[rev-vdW-DF2] reaction Si3H8* → SiH3SiH2SiH2* + H* on Si-terminated PtSi(011) (axes b < a < c) precovered with 6.3 Cl per nm², surface cell area 1.58 nm² (remark: the surface itself rearranges): Si-H distance in the transition state (breaking bond) = 2.04 Å, magnitude of the transition state's imaginary frequency (rigid slab) = 536 cm-1, net Bader charge on the adsorbate in the transition state = 0.39 e, zero-point correction to the forward barrier = -0.04 eV